{"formula": "FrMoCl6", "sg": "C2/c", "xc": "r2SCAN+U+rVV10", "hole mass (along c) [m_e]": 1.7, "hole mass (normal to the bc plane) [m_e]": 3.6, "hole mass (along b) [m_e]": 6.9}
{"formula": "Sr₂RhH₇ (strontium rhodium hydride)", "sg": "C2/c", "xc": "r2SCAN", "hole mass (at 5° from [10−1]) [m_e]": 1.8, "hole mass (at 26° from [101]) [m_e]": 4.0, "hole mass (along b) [m_e]": 17}
{"formula": "HfSn2F8", "sg": "C2/m", "xc": "r2SCAN+rVV10", "hole mass (at 7° from a) [m_e]": 1.4, "hole mass (along b) [m_e]": 1.6, "hole mass (at 7° from the normal to the ab plane) [m_e]": 4.3}
{"formula": "K₃YPu₂Se₆ (potassium yttrium plutonium selenide)", "sg": "C2/m", "xc": "r2SCAN+rVV10", "hole mass (along b) [m_e]": 40}